Q: What does HISS+SOC give for In3SbSeS in Cmcm, no. 63 (remark: doubtful: the cell and its end members may not have kept one structure)?
A: The ΔH_mix relative to In3SbSe2 (I4/mmm) and In3SbS2 (I4/mmm) is 0.739 meV per atom.